rev-vdW-DF2//r²SCAN+rVV10 predicts that the reaction NMe2* → NMe* + CH3* (ligand's decomposition on a metal; following HNMe2 → NMe2* + H) on clean platinum (111) surface (surface cell area 1.07 nm²) (remark: not checked against measurements; its electronic state is in doubt) has an activation energy relative to the initial point of the path of 1.72 eV and an Ea,rev of 1.76 eV.
r²SCAN gives a pair made of a Si substitutional on Y and an Al substitutional on Y (Si_{Y}–Al_{Y}) in cubic Y2O3 (charge +1, C1 symmetry, local vibrational mode: the 2nd highest of 5, mainly a stretch of O-Si) a mode kinetic energy fraction on O at 1.69 Å from the defect's Si of 0.61, a KE(defect Si)/KE(mode) of 0.33 and an angle of the mode eigenvector to a ⟨111⟩ axis at the defect's silicon atom of 2 °.
r²SCAN+rVV10 gives SiO2(0001) α-quartz surface bearing 9.7 F atoms per square nanometre, after each of 0.7 O atoms per square nanometre was swapped for 2 F atoms (surface unit cell of 1.44 nm²) (remark: from a provisional projection) a mean ICOHP in the starting surface of the silicon–oxygen back bonds that remain intact, surface Si subsequently bonded to 1 added F of -9.15 eV and an avg. ICOHP (Si–O back bonds, intact), after modification, surface Si bound to 1 added F of -9.26 eV.
harmonic transition-state theory on RPBE//rev-vdW-DF2 gives SiH2Cl2* → SiH2Cl* + Cl* on I-precovered, Si-terminated Mo3Si(110) (5.9 I/nm²) (1.35 nm² surface supercell) (remark: the saddle has no imaginary mode on a rigid slab; the layer rearranges into a higher form than its reference, and a lower one may exist; any barrier to entering the layer is left out; DFT didn't follow the whole path) a decadic logarithm of the reactive sticking coefficient at 300 °C in the absence of blocking by the layer of -32.1.
r²SCAN+rVV10 gives a ferroelectric o-phase (Pca21) ZrO2 (111) layer between two grounded Ru (0001) contacts (6 cation planes thick, hcp Ru strained to fit the film, abrupt single-domain model, polarization counted from cubic fluorite, with 1 O removed for each outermost cation at its top interface, polarized away from the top interface, at the interface that the polarization points toward) (remark: not checked against measurements) a height of the first electrode layer above the film's outermost cations of 2.78 Å, a buckling of the first electrode layer of 0.15 Å, a total Bader charge in the interface-side half of the electrode slab of -0.86 e/nm², an average net Bader charge of the outermost O in the film of -1.27 e and a maximum vertical offset Δz of the film's O from its outermost cations (positive toward the electrode) of 0.78 Å.
r²SCAN+rVV10 predicts that a surface Ta atom (bonded to 10 Ta, and to 2 Cl and W of the adsorbate; 0.2 Å above the adsorbate-free surface's top heavy atom) beside reacted WCl5 (split into ClW (on Ta) and 4 × Cl (on Ta)) on bare Ta(110) slab (θ = 0.81 nm⁻²) (remark: other products may be lower) has a minimum bond distance r_min(Ta–Ta) of 2.91 Å, a maximum Ta–Ta bond length of 3.45 Å, a shortest Ta–Cl bond length to the adsorbate of 2.60 Å, a maximum Ta–Cl bond distance to the adsorbate of 2.64 Å and a length of the Ta-W bond to the adsorbed species of 2.72 Å.
LDA on PBEsol geometries gives amorphous solid Ta54N36O10 (amorphized by a melt-quench cycle) (remark: a learned potential made the glass) a Fermi-level density of states of 0.38 states/(eV atom).
r²SCAN-D4/SMD//B3LYP-D4 predicts that Ga–Sb bond scission in Ga(OH)2(H2O)-SbH2, a molecular model of GaSb, via acidic hydrolysis with H3O⁺ in water (hydrolytic pathway, 1 M etchant, 3 added explicit waters) (remark: this method missed its lab check; includes the metal's uptake of water; the metal may hold too few waters) has a Gibbs energy of the reaction intermediate referenced to the infinitely separated reactants (bond still intact, nothing newly coordinated to the metal except water, 25 °C) of 24.8 kJ/mol and a free energy of the product complex with respect to the isolated reactants at 25 °C of 6.7 kJ/mol.
PW6B95-D3(BJ)//ωB97X-D3(BJ) predicts that the reactant complex of the gas-phase protolysis Ir(CH2CHCHCH2)Cp + HCOOH → Ir(CH2CHCHCH2)(HCOO) + CpH (singlet spin state) (remark: not checked against measurements) has a ΔH_298 with respect to the isolated reactants of -37.3 kJ/mol.
PBEsol on HSE06 geometries gives a pair made of a W substitutional on Hf and a C substitutional on O (W_{Hf}–C_{O}) in ordered Hf0.5Zr0.5O2 (Pc) (polar orthorhombic phase, Hf and Zr in alternate (001) planes, charge +1, spin 1/2, on the O site with 2 Hf and 1 Zr at a mean 2.11 Å, about C1 symmetry, nucleus: O with 1 W at 2.07 Å, 1 Hf at 2.08 Å and 1 Zr at 2.22 Å, 2.6 Å from the atom with the most spin) (remark: this charge is never the stable one) a ¹⁷O A_iso of -7.27 MHz, a ¹⁷O dipolar hyperfine coupling T (A∥ = a_iso + 2T) of -13.0 MHz, an e²qQ/h for ¹⁷O of -2.57 MHz and a net unpaired spin inside the atomic Voronoi polyhedron of 0.083 electrons.
rev-vdW-DF2 predicts that HCOOH* → HCOO* + H* on Mo(110) already carrying 5.3 × 10¹⁴ I adatoms/cm² (1.12 nm² surface supercell) (remark: this method missed its lab check on clean surfaces' barriers; the layer rearranges into a higher form than its reference, and a lower one may exist; any barrier to entering the layer is left out) has an energy of the activated complex relative to the reactant in the gas phase of -0.54 eV.
HISS predicts that N on O's site with added H near the interface of amorphous SiO2 on amorphous InGaZnO4 (model 2) (6.4 Å into the a-InGaZnO4 from interface 1) (remark: one site in one model; a metastable level in HSE06; the glass itself may hold the carrier; the defect moves or rebonds away from this site; an unsure charge correction; its depth differs with its charge; the same calculation in HSE06 missed its lab check) has a (+4/+2) charge transition level above the a-InGaZnO4 VBM of 2.62 eV.